First-principles data

Calculations on the (102) surface of CsSnBi [Pnma] with r²SCAN yield a surface energy per unit area of 0.14 J/m².
With r2SCAN+rVV10, we obtain for SiSF$_8$(120) surface [P$\bar{4}$, No. 81] a surface energy per unit area of 0.05 J/m².
With r²SCAN, we obtain for the (001) surface of strontium iridium oxide Sr$_3$IrO$_6$ [P2$_1$/c, No. 14] a surface energy per unit area of 1.07 J/m².
With r²SCAN, we obtain for the (010) surface of thallium copper hafnium sulfide TlCuHfS$_3$ [Cmcm, No. 63] a surface energy per unit area of 0.18 J/m².
With r2SCAN+rVV10, we obtain for the (110) surface of Cu2O [Pn-3m] a surface energy per unit area of 1.17 J/m².
With r2SCAN+rVV10, we obtain for the (11-20) surface of ScIn17N18 [R3m] a surface energy per unit area of 1.72 J/m².
Calculations on the (321) surface of TlTe3 [Im-3m] with r2SCAN+rVV10 yield a surface energy per unit area of 0.23 J/m².
Calculations on the (10$\bar{1}$1) surface of Lu-Zr-Co compound Lu$_5$Zr$_3$Co$_{16}$ [P3m1, No. 156] with r²SCAN yield a surface energy per unit area of 2.02 J/m².
With r²SCAN, we obtain for perovskite cadmium titanium oxide(121) surface [Pnma, No. 62] a surface energy per unit area of 1.12 J/m².
Calculations on the (109) surface of Ni2Cu4Ga6Al3 [P4/mmm] (no spin) with r²SCAN yield a surface energy per unit area of 1.17 J/m².
Calculations on La$_2$TiNbO$_3$N$_3$(121) surface [Pm, No. 6] with r²SCAN yield a surface energy per unit area of 1.38 J/m².
Calculations on the (1-11) surface of PbBi6O12 [P-1] with r²SCAN (remark: perhaps lowered by a distortion) yield a surface energy per unit area of 0.45 J/m².
Calculations on the (10$\bar{1}$7) surface of Ag-Ga-Al compound AgGaAl$_2$ [R$\bar{3}$m, No. 166] with r2SCAN+rVV10 yield a surface energy per unit area of 0.92 J/m².
Calculations on the (101) surface of Pa-Sn compound PaSn$_4$ [I4/m, No. 87] with r²SCAN yield a surface energy per unit area of 0.66 J/m².
With r²SCAN, we obtain for cubic dititanium carbide(100) surface a surface energy per unit area of 2.06 J/m².
With r²SCAN, we obtain for the (110) surface of CaSiN$_2$ (calcium silicon nitride) [Pna2$_1$, No. 33] (remark: may be polar) a surface energy per unit area of 1.68 J/m².
Calculations on SrLaNb$_2$O$_3$N$_3$(001) surface [Pmc2$_1$, No. 26] with r²SCAN yield a surface energy per unit area of 1.45 J/m².
Calculations on the (31$\bar{1}$) surface of lead nickel oxide Pb$_2$Ni$_3$O$_8$ [C2/m, No. 12] (spin-paired calculation) with r2SCAN+U (remark: may be polar) yield a surface energy per unit area of 1.16 J/m².
Calculations on Pb$_4$Sn$_2$TaAsO$_{13}$(100) surface [P2$_1$, No. 4] with r²SCAN yield a surface energy per unit area of 0.81 J/m².
With r2SCAN+rVV10, we obtain for (S$_4$)(S$_6$)(As$_4$O$_6$)$_2$(20$\bar{1}$) surface [Cm, No. 8] a surface energy per unit area of 0.13 J/m².
With r²SCAN, we obtain for the (010) surface of Ag2CuPTeSe3 [Pmn21] a surface energy per unit area of 0.15 J/m².
Calculations on the (100) surface of TlAgGeTe3 [P4/mcc] with r²SCAN yield a surface energy per unit area of 0.15 J/m².
With r2SCAN+rVV10, we obtain for the (103) surface of In3SbTe2 [Immm] a surface energy per unit area of 0.42 J/m².
With r²SCAN, we obtain for the (10$\bar{1}$1) surface of chromium technetium carbide Cr$_3$Tc$_2$C$_4$ [P6$_3$/mmc, No. 194] (spin-paired calculation) a surface energy per unit area of 3.30 J/m².
Calculations on the (331) surface of SF$_4$ (sulphur tetrafluoride) [Fdd2, No. 43] with r2SCAN+rVV10 yield a surface energy per unit area of 0.09 J/m².
With r²SCAN, we obtain for the (130) surface of RuP$_4$ (ruthenium tetraphosphide) [C2/c, No. 15] a surface energy per unit area of 1.21 J/m².
Calculations on the (0001) surface of tantalum nickel silicide Ta$_2$Ni$_3$Si [P6$_3$/mmc, No. 194] with r²SCAN yield a surface energy per unit area of 2.60 J/m².
Calculations on the (0001) surface of Bi2SF4 [R3m] with r2SCAN+rVV10 (remark: may be polar) yield a surface energy per unit area of 1.22 J/m².
With r²SCAN, we obtain for the (001) surface of Ba-Sn compound Ba$_5$Sn$_3$ [I4/mcm, No. 140] a surface energy per unit area of 0.53 J/m².
Calculations on the (10$\bar{1}$) surface of Ag(C$_3$H$_4$N$_2$)$_2$(BF$_4$) [P$\bar{1}$, No. 2] with r2SCAN+D4 (remark: perhaps lowered by a distortion) yield a surface energy per unit area of 0.25 J/m².
With r²SCAN, we obtain for the (100) surface of strontium lead titanium oxide Sr$_2$PbTiO$_6$ [P2$_1$/c, No. 14] a surface energy per unit area of 1.06 J/m².
Calculations on the (02-21) surface of Co2Sn3Te3 [R-3] (no spin) with r²SCAN (remark: may be polar) yield a surface energy per unit area of 0.69 J/m².